At the HSE06//r2SCAN+rVV10 level, the removal of one surface atom as GeO(g) on Ge(111), with one H on each top Ge atom, after adsorbing 14.4 O per nm² (1.25 nm² cell) (remark: not checked against measurements; a rebuilt layer, which a real surface needn't reach; an upper bound) shows an energy cost of removal at the easiest site found, with any ligands abstracted from the surface of 2.76 eV.
At the RPBE//r2SCAN+rVV10 level, the removal of one surface atom as TiI(g) on rearranged form of bare C54-TiSi2(001), after adsorbing 11.5 I per nm² (1.57 nm² supercell) (remark: not checked against measurements; a rebuilt layer, which a real surface needn't reach; an upper bound) shows an energy cost of removal at the easiest site found, with any ligands abstracted from the surface of 4.70 eV.
At the HSE06//r2SCAN+rVV10 level, the removal of one surface atom as SiF4(g) on OH-terminated amorphous SiO2 (restructured, HF uptake of 5.5 molecules nm⁻²) (1.45 nm² supercell) (remark: not checked against measurements; a rebuilt layer, which a real surface needn't reach; an upper bound; one patch of a glass that a learned potential made) shows an energy cost of removal at the easiest site found, with any ligands abstracted from the surface of 2.05 eV.
According to HSE06//r2SCAN+rVV10, the removal of one surface atom as SiBr4(g) on clean p(2×2)-reconstructed Si(100) surface with asymmetric (buckled) dimers after uptake of 6.8 HBr/nm² (1.18 nm² supercell) (remark: not checked against measurements; a rebuilt layer, which a real surface needn't reach; an upper bound) has an energy cost of removal at the easiest site found, with any ligands abstracted from the surface of 2.12 eV.
According to RPBE//r2SCAN+rVV10, the removal of one surface atom as AsBr3(g) on GaAs(110) slab, initially bare, with Br surface coverage of 8.9 atoms per square nanometre (1.35 nm² supercell) (remark: not checked against measurements; a rebuilt layer, which a real surface needn't reach; an upper bound) has an energy cost of removal at the easiest site found, with any ligands abstracted from the surface of 2.43 eV.
At the r2SCAN+rVV10 level, the removal of one surface atom as Ag(g) on Ag(100) + 0.8 F/nm² (adsorbed on the bare surface) (1.33 nm² supercell) (remark: not checked against measurements; an upper bound) shows an energy cost of removal at the easiest site found, with any ligands abstracted from the surface of 3.61 eV.
According to rev-vdW-DF2//r2SCAN+rVV10, the removal of one surface atom as CCl(g) on diamond(100)-(2×1), with one H on each dimer atom, after replacing 4.0 H per nm² by Cl (1.01 nm² supercell) (remark: not checked against measurements; an upper bound) has an energy cost of removal at the easiest site found, with any ligands abstracted from the surface of 9.27 eV.
According to HSE06//r2SCAN+rVV10, the removal of one surface atom as CI4(g) on I-for-H exchanged 4H-SiC(000-1) (12.2 per nm²) starting from one H on every top C (0.98 nm² supercell) (remark: not checked against measurements; a rebuilt layer, which a real surface needn't reach; an upper bound; on the hexagonally stacked one of this polytype's two terraces) has an energy cost of removal at the easiest site found, with any ligands abstracted from the surface of 5.37 eV.
At the r2SCAN+rVV10 level, the removal of one surface atom as InCl3(g) on InP(110) slab, initially bare, with Cl surface coverage of 10.9 atoms per square nanometre (1.47 nm² supercell) (remark: not checked against measurements; a rebuilt layer, which a real surface needn't reach; an upper bound) shows an energy cost of removal at the easiest site found, with any ligands abstracted from the surface of 2.47 eV.
At the r2SCAN+rVV10 level, the removal of one surface atom as H2O(g) on rearranged bare monoclinic ZrO2(001) after adsorption of 2.8 HBr/nm² (1.07 nm² supercell) (remark: not checked against measurements; a rebuilt layer, which a real surface needn't reach; an upper bound) shows an energy cost of removal at the easiest site found, with any ligands abstracted from the surface of 2.05 eV.
According to r2SCAN+rVV10, the removal of one surface atom as CuF2(g) on initially bare Cu(100), after adsorbing 15.8 F per nm² (1.01 nm² cell) (remark: not checked against measurements; a rebuilt layer, which a real surface needn't reach; an upper bound) has an energy cost of removal at the easiest site found, with any ligands abstracted from the surface of 3.02 eV.
According to r2SCAN+rVV10, the removal of one surface atom as GeCl4(g) on Cl-covered buckled-dimer Si0.5Ge0.5(100)-p(2×2) (9.8 Cl per nm², starting from the bare surface) (1.23 nm² supercell) (remark: not checked against measurements; a rebuilt layer, which a real surface needn't reach; an upper bound; one random arrangement of the alloy) has an energy cost of removal at the easiest site found, with any ligands abstracted from the surface of 3.18 eV.
According to RPBE//r2SCAN+rVV10, the removal of one surface atom as SrBr2(g) on initially clean SrO-ended tetragonal SrTiO3(001) slab in which 2.5 O nm⁻² have each been replaced by 2 Br (1.21 nm² supercell) (remark: not checked against measurements; a rebuilt layer, which a real surface needn't reach; an upper bound) has an energy cost of removal at the easiest site found, with any ligands abstracted from the surface of 2.25 eV.
According to r2SCAN+rVV10, the removal of one surface atom as H2O(g) on hydroxylated α-Al2O3(1-102), with 4.1 terminal OH and 4.1 bridging OH per nm², after adsorbing 3.3 HCl per nm² (1.22 nm² supercell) (remark: not checked against measurements; an upper bound; the starting surface has a lower form) has an energy cost of removal at the easiest site found, with any ligands abstracted from the surface of 1.68 eV.
At the r2SCAN+rVV10 level, the removal of one surface atom as AlCl3(g) on AlN(0001) surface precovered with 3/4 ML OH and 1/4 ML H2O atop Al, with 4.0 HCl per nm² then adsorbed (1.00 nm² supercell) (remark: not checked against measurements; a rebuilt layer, which a real surface needn't reach; an upper bound; the polar slab has an unscreened field; the starting surface has a lower form) shows an energy cost of removal at the easiest site found, with any ligands abstracted from the surface of 3.96 eV.
According to RPBE//r2SCAN+rVV10, the removal of one surface atom as PdCl2(g) on Pd(100) + 6.6 Cl/nm² (adsorbed on the bare surface) (1.21 nm² supercell) (remark: not checked against measurements; an upper bound; its electronic state is in doubt; r2SCAN+rVV10's magnetism here may be an artefact) has an energy cost of removal at the easiest site found, with any ligands abstracted from the surface of 1.84 eV.
At the rev-vdW-DF2//r2SCAN+rVV10 level, the removal of one surface atom as W(g) on W(110) + 7.1 Br/nm² (adsorbed on the bare surface) (0.85 nm² supercell) (remark: not checked against measurements; an upper bound) shows an energy cost of removal at the easiest site found, with any ligands abstracted from the surface of 9.66 eV.
According to rev-vdW-DF2//r2SCAN+rVV10, the removal of one surface atom as NH3(g) on restructured amorphous Si3N4 surface with F and NH, at a HF coverage of 0.9 nm⁻² (1.16 nm² supercell) (remark: not checked against measurements; a rebuilt layer, which a real surface needn't reach; an upper bound; one patch of a glass that a learned potential made) has an energy cost of removal at the easiest site found, with any ligands abstracted from the surface of 4.47 eV.